DFT results

1. non-crystalline Al2O3 with fluorine at an areal density of 7.2 atoms/nm², band of the Al-F stretch of F bonded to Al (the lower in wavenumber of 2 such; 2 modes per cell), A_cell = 1.1 nm²: DFT-PBEsol (remark: one small patch, and a learned potential made the glass) d_avg of the bonds involved in the stretching mode 1.665 angstrom
2. OH-terminated α-cristobalite SiO2(101) with 4.9 single Si-OH groups per nm², band of the C-O stretch of CO bonded to Mo (the lower in wavenumber of 2 such; 4 modes per cell) at the reacting site after the step Mo(CO)6 → Mo(CO)5* + CO, A_cell = 1.6 nm²: r²SCAN+rVV10 (remark: the product may have lower forms) d_avg of the bonds involved in the stretching mode 1.150 angstrom, Cartesian interatomic force constant along the bond 99.8 eV/Å²
3. 2×1-reconstructed (100) face of silicon with each row consisting of identically oriented NH2–Si–Si–H dimers, band of the Si-N stretch of NH2 bonded to Hf and Si (one mode per cell) at the reacting site after the step N-H* + HfCl4 → N-HfCl3* + HCl, A_cell = 1.2 nm²: DFT-PBEsol (remark: the product may have lower forms) d_avg of the bonds involved in the stretching mode 1.837 angstrom
4. aminated monoclinic HfO2(001), with 3.8 bridging NH2 and 3.8 bridging OH per nm², band of the antisymmetric Hf-O stretch of OH bonded to two Hf (mixed with the skeletal bend at Hf bonded to N and six O; 4 modes per cell), A_cell = 1.1 nm²: r²SCAN+rVV10 d_avg of the bonds involved in the stretching mode 2.147 angstrom, Cartesian interatomic force constant along the bond 4.7 eV/Å²
5. β-Si3N4(0001) surface terminated with 6.0 NH2 and 6.0 NH per nm², band of the N-H stretch of hydrogen-bonded NH2 bonded to Mo and Si (one mode per cell) at the reacting site after the step Mo(CO)6 → Mo(CO)5* + CO, A_cell = 1.5 nm²: r²SCAN+rVV10 (remark: the product may have lower forms) d_avg of the bonds involved in the stretching mode 1.025 angstrom, Cartesian interatomic force constant along the bond 35.8 eV/Å², HB length (H...N) 2.00 angstrom